DFT results

Within DFT (r2SCAN), a neutral Pd vacancy defect (Vac_Pd) in TaPdCu4 in F-43m, no. 216 (24-atom cell, from the pure elements) is found to have a defect formation energy of 3.30 eV.